Calculated properties

When PdRhNi2AsP in #99 is calculated with GGA-PBEsol, the bulk modulus B is 205 GPa.

We ran GGA-PBEsol on a neutral C vacancy (site 2 of 3) in NbTi5C6 in P-3m1 (48-atom cell) and found that its electronic density of states near the Fermi level (within about 0.4 eV) is 0.246 states/eV per atom.